## initially bare cubic TaN(100), after adsorbing 10.4 H per nm², removal of one surface atom as TaH(g), 0.77 nm² cell
RPBE//r2SCAN+rVV10 results
remark: not checked against measurements; a rebuilt layer, which a real surface needn't reach; an upper bound; r2SCAN+rVV10's magnetism here may be an artefact; the slab may be too thin; the starting surface has a lower form
ΔE_removal at the most favorable site found, with any ligands drawn from the surface: 7.14 eV

## reaction Al(N(CH₃)₂)2I* → Al(N(CH₃)₂)2* + I* on Al-terminated D023-ZrAl₃(110)
rev-vdW-DF2 results
remark: this method puts whole depositions too far uphill
ΔE_rxn (species adsorbed separately): -0.08 eV

## amorphous InGaZnO4 (cooled at 3 K/ps), O atom (bonded to 1 In and 3 Zn; 2.54 Å from the defect) at an O vacancy holding two H (charge 0; as two H on metals; the missing O was bonded to 2 In and 2 Zn; nearest metals In at 2.0 Å, Zn at 2.0 Å, Zn at 2.2 Å, In at 2.7 Å and Ga at 3.3 Å)
LAK on r2SCAN geometries results
remark: such values missed their lab check; a learned potential made the glass
¹⁷O quadrupolar coupling constant C_Q: -3.18 MHz

## sapphire (Al₂O₃), fluorine-zirconium pair (F_O–Zr_Al), charge +1, spin 1/2, about C1 symmetry, nucleus: Zr with 5 O at 1.99 to 2.16 Å and 1 F at 2.12 Å, part of the defect and with the most spin
DD-PBE0 on HSE06 geometries results
atomic spin population (Voronoi partitioning): 0.685 electrons

## alpha-quartz SiO₂ (P3₂21, #154), magnesium-sodium pair (Mg_Si–Naᵢ), charge 0, spin 1/2, about C1 symmetry, nucleus: Mg with 4 O at 1.82 to 1.97 Å, part of the defect, 1.97 Å from the atom with the most spin
HSE06 results
remark: the isotropic part lacks core polarization
isotropic HFCC of magnesium-25: 3.78 MHz
axial component b of the ²⁵Mg hyperfine tensor (A_∥ = A_iso + 2b): 0.15 MHz

## a-InGaO (In:Ga = 1:5), Ga atom (bonded to 5 O; 3.93 Å from the defect) at an O vacancy holding one H (charge -1; as H on metal; the missing O was bonded to 4 Ga; nearest metals Ga at 1.4 Å, Ga at 1.8 Å, Ga at 2.3 Å, Ga at 2.5 Å and Ga at 3.3 Å)
LAK on r2SCAN geometries results
remark: such values missed their lab check; a learned potential made the glass; it may ionize in a larger cell; metals trap two of the electrons, and in HSE06 such forms are almost never as stable as charge +1
⁷¹Ga quadrupolar coupling constant C_Q: 26.4 MHz

## the reaction CH3OH* → CH3* + OH* on Ir(111) precovered with 1.9 acac per nm², 1.61 nm² cell, acac: acetylacetonate
harmonic transition-state theory on RPBE//rev-vdW-DF2 results
remark: the barrier may be too high, as the path starts above the reactants' lowest state; only an estimate, as no saddle converged
log10 of the reverse rate constant in s⁻¹ at 300 °C, per site at unit coverages: -7.9
log10 γ (reaction probability per gas-phase collision with the surface, no blocking by the layer, 300 °C): -23.2

## H₂O₂ oxidation of the Si-Si bond in SiH₃-SiH₃, a cluster model of silicon, in water, 1 further explicit water, etchant at 1 mol/L, one-step oxidation
PBE0-D3(BJ)/SMD//B3LYP-D4 results
remark: this method missed its lab check; the change with temperature is unreliable
log₁₀(k_TST/s⁻¹) per bond (80 °C, [etchant] = 1 M): -7.8

## adsorbed CO₂ on Si(111):Cl with every surface Si site bearing one Cl, coverage 0.87 per nm², intact
HSE06-D3//r2SCAN+rVV10 results
remark: not checked against measurements
ΔE_ads (negative means binding): -0.13 eV

## amorphous In-Ga-Zn-O (In:Ga:Zn = 1:3:2), O atom (bonded to 1 In, 1 Ga and 1 Zn; 3.90 Å from the defect) at an O vacancy holding one H (charge +1; as H on metal; the missing O was bonded to 2 Ga and 2 Zn; nearest metals Zn at 1.7 Å, Ga at 1.9 Å, Ga at 2.3 Å, Zn at 2.4 Å and Ga at 3.4 Å)
HSE06 on r2SCAN geometries results
remark: such values missed their lab check; a learned potential made the glass
¹⁷O quadrupolar coupling constant C_Q: 6.93 MHz

## rhombohedral YOF, chromium interstitial
r²SCAN results
remark: a lower state may be missing
number of unpaired electrons in the +5 charge state: 1
number of unpaired electrons in the +4 charge state: 2
number of unpaired electrons in the +3 charge state: 3
number of unpaired electrons in the +2 charge state: 4
number of unpaired electrons in the +1 charge state: 1
number of unpaired electrons in the 0 charge state: 2

## cleavage of the Si–N bond of the SiF₂-NH unit of cyclic SiF₂NH(SiH₂NH), a cluster model of Si3N4, by F⁻ in aqueous solution, 3 further explicit waters, etchant at 1 mol/L, associative path
DLPNO-CCSD(T)/CBS//B3LYP-D4 plus ωB97M-V/SMD solvation results
remark: this method missed its lab check
ΔG_RC relative to isolated reactants (T = 25 °C): 31.6 kJ/mol
G_rel of the 1st TS (forming Si–F bond, 25 °C, zero at separated reactants): 33.8 kJ/mol
relative Gibbs energy of intermediate 1 (adduct, 25 °C, separated reactants = 0): -12.7 kJ/mol
relative Gibbs energy of TS2 (hydrogen transfer, 25 °C, separated reactants as zero): 9.0 kJ/mol
ΔG of the second intermediate vs. separated reactants (adduct, 25 °C): -1.3 kJ/mol
ΔG(INT3, adduct) vs. separated reactants at 25 °C: -1.8 kJ/mol

## zinc-blende GaP, copper incorporated on the gallium sublattice, charge -1, spin 1/2, about C1 symmetry, nucleus: P with 4 Ga at 2.36 to 2.38 Å, 5.89 Å from the atom with the most spin, mean of 2 alike
DD-PBE0 on HSE06 geometries results
atomic spin population (Voronoi partitioning): 0.027 electrons

## C-type Y₂O₃, germanium-hafnium pair (Ge_Y–Hf_Y), charge -1, spin 1/2, on the Y site with 6 O at a mean 2.28 Å and the Y site with 6 O at a mean 2.28 Å, about C1 symmetry, nucleus: Ge with 2 O at 1.91 to 1.95 Å, part of the defect and with the most spin
PBEsol on HSE06 geometries results
⁷³Ge quadrupolar coupling constant: 36.9 MHz
atomic spin population (Voronoi partitioning): 0.495 electrons

## MFM capacitor at V = 0 (film: Pca21 HfO₂ (001), both electrodes: Mo (110)), 8 cation planes thick, bcc Mo strained to fit the film, abrupt single-domain model, polarization counted from cubic fluorite, with 1 O removed for each outermost cation at its top interface, polarized toward the top interface
r2SCAN+rVV10 results
remark: the same calculation in HSE06 missed its lab check
φ_Bn at the interface where P points from the electrode into the film: 1.71 eV
electron barrier height for polarization directed toward the interface: 0.62 eV
hole injection barrier at the electrode from which the polarization points away: 3.21 eV
hole barrier height for polarization directed toward the interface: 4.29 eV

## gaseous SbMe2(NiPr2), name: (diisopropylamido)dimethylantimony
binary-encounter-Bethe (BEB) theory on Hartree-Fock orbitals with an ωB97M-V threshold results
remark: not checked against measurements
8 eV total electron ionisation (EI) cross-section: 0.135 Å²
10 eV total electron ionisation (EI) cross-section: 0.917 Å²
12 eV total electron ionisation (EI) cross-section: 1.91 Å²
15 eV total electron ionisation (EI) cross-section: 4.29 Å²
20 eV total electron ionisation (EI) cross-section: 10.7 Å²
30 eV total electron ionisation (EI) cross-section: 19.9 Å²